Computed values

* Al3Co3CuTa2 (Amm2, #38): PBEsol (remark: doubtful: the cell and its end members may not have kept one structure) energy of mixing from CuCoAl and TaCoAl in the P-62m structure -3.386 meV/atom